DFT results

- zinc-blende ZnSe, +1% strain applied along the [110] axis: PET-OMat-S (machine-learned potential) isotropic average of the lattice thermal conductivity tensor at 300 K 15.36 W/(m K), direction-averaged lattice contribution to the thermal conductivity at 300 K with every element isotopically pure 16.19 W/(m K); vs experiment: unstrained ZnSe (F-43m): thermal conductivity 0.19 W/(cm K) (300 K, lattice part)
- ordered W0.5Mo0.5O3 (space group R3m, No. 160), at 6 gigapascals: DFT-PBEsol (remark: without LO-TO splitting) maximum zone-center phonon frequency (no LO-TO splitting) 1081 cm-1
- In2GaPBi2 (space group P3m1, No. 156): DFT-r2SCAN (remark: metallic, and in good metals electrons carry most of the heat; the lattice part leaves out scattering by electrons, so may be too high) wavenumber of the lowest-lying optical phonon at the Brillouin zone centre (negative if imaginary) 25.53 cm-1, isotropic average of the lattice thermal conductivity tensor at 300 K 4.894 W/(m K), κL perpendicular to c at 300 K 5.254 W/(m K), direction-averaged lattice contribution to the thermal conductivity at 300 K with every element isotopically pure 4.906 W/(m K)
- Be3Mg2CdSe6 (space group C2, No. 5): PET-MAD-S 1.6 (machine-learned potential) bulk elastic modulus 59 GPa
- VTa2Mo (space group P4/mmm, No. 123): WC DOS within ~0.2 eV of EF 1.200 states/eV per atom, Fermi-surface average of vF 4.675 10⁵ m/s
- MgZnZr6O2 (space group Fm-3m, No. 225): PBEsol+U transverse elastic wave velocity in the polycrystal 1.949 km s⁻¹, θD from elastic constants 254.5 K
- cadmium hafnate (space group R-3, No. 148): DD-RSH-CAM calculated electronic band gap 5.8 eV
- Ca6Se3O2 (space group C2/m, No. 12), +0.5% (001) biaxial strain: GW (G₀W₀@HSE06) calculated minimum vertical band gap 1.839 eV
- LaYRhGe (space group Amm2, No. 38): MS-B86bl formation energy from the elements -0.8 eV per atom
- SrZnSi (space group P63/mmc): DFT-r2SCAN wavenumber of the lowest-lying optical phonon at the Brillouin zone centre (negative if imaginary) 88.94 cm-1
- La4Mg3Ga (space group R-3m, No. 166), at 1 gigapascals: vdW-DF2 volume per atom 31 Å³/atom
- Sc4In2GaN7 (space group R3m): DFT-HSE06 calculated minimum vertical band gap 2.763 eV
- SnHfNb2S8 (space group P2/m, No. 10): rVV10 unit-cell edge length a 6.358 angstrom, b lattice parameter 3.565 angstrom, c-axis length 11.60 angstrom, crystal density 4.671 g/cc, average nearest-neighbor distance 2.525 angstrom, β angle of the conventional unit cell 90.43 degrees
- lanthanum(III) oxide (space group R-3, No. 148): DFT (LDA) calculated electronic band gap 3.4 eV; vs experiment: La2O3 (P-3m1): band gap 6.0 eV (approximate)
- In3AlAs2Bi2 (space group P3m1, No. 156), same cell size and shape as In3AlAs2Sb2: DFT-r2SCAN (remark: without LO-TO splitting) maximum zone-center phonon frequency (no LO-TO splitting) 340 cm-1
- PbSn2S3 (space group P-3m1): DFT-PBEsol (remark: without LO-TO splitting) maximum zone-center phonon frequency (no LO-TO splitting) 233 cm-1
- Al4N2PAs (space group P3m1, No. 156): r²SCAN+SOC volume per atom 15 Å³/atom
- Hg2Zn2Se3Te (space group Cm, No. 8), +1.2% (001) biaxial strain: Stillinger-Weber (force field) (remark: without LO-TO splitting) maximum zone-center phonon frequency (no LO-TO splitting) 301 cm-1
- Cu3CdZn2O6 (space group P3m1): MACE-MPA-0 (machine-learned potential) (remark: without LO-TO splitting) maximum zone-center phonon frequency (no LO-TO splitting) 525 cm-1
- ordered Cd0.5Zn0.5Te (space group R3m, No. 160): DFT-HSE06 calculated minimum vertical band gap 1.653 eV
- ordered Sn0.1Si0.9 (space group R3m, No. 160): GFN1-xTB (tight binding) (remark: doubtful: the gap is so narrow that the bands may be crossed or inverted) calculated minimum vertical band gap 0.593 eV
- MgCd5S2Te4 (space group P3m1, No. 156), at 3 gigapascals: GW (G₀W₀@r²SCAN) calculated electronic band gap 1.2 eV
- IrAgCu2Al4 (space group Cmm2), on the lattice of IrCoCu2Al4: mBEEF DOS within ~0.2 eV of EF 0.281 states/eV per atom
- ZrSiC2 (space group P3m1, No. 156): LDA (VWN) calculated electronic band gap 0.8 eV
- Pt2CuZn (space group Fm-3m, No. 225): DFT-PBEsol DOS within ~0.2 eV of EF 0.172 states/eV per atom, Fermi-surface average of vF 9.819 10⁵ m/s, direction-averaged ωp 5.777 eV, orientationally averaged ρλ figure of merit 14.91 10⁻¹⁶ Ω m²
- GaSb2BP4 (space group Pm, No. 6): PET-OMat-S (machine-learned potential) formation energy from the elements 0.0 eV per atom
- MnNi5 (space group Cmmm, No. 65), +2.25% shear deformation between [100] and [010]: DFT-PBEsol net magnetic moment μ 1.0 μ_B/atom
- Ag2Au3Zn (space group P4/mmm, No. 123): DFT-PBEsol (remark: without LO-TO splitting) maximum zone-center phonon frequency (no LO-TO splitting) 180 cm-1
- ScCu4In (space group F-43m, No. 216), uniaxial strain ∥ [001]: +2.4%, transverse dimensions constant: DFT-HSE06 DOS within ~0.2 eV of EF 0.077 states/eV per atom, elastic strain energy 4.357 meV atom⁻¹, applied uniaxial stress (σ > 0 for tension) 3.910 GPa
- ZnAu2Sn (space group Fm-3m, No. 225): vdW-DF-cx volume per atom 19 Å³/atom
- Ti3Mo3Ge2Si (space group P-62m, No. 189): SevenNet-0 (machine-learned potential) wavenumber of the lowest-lying optical phonon at the Brillouin zone centre (negative if imaginary) 102.5 cm-1
- CaCd2Sb2 (space group P-3m1, No. 164), at 6 gigapascals: M06-HF calculated minimum vertical band gap 5.731 eV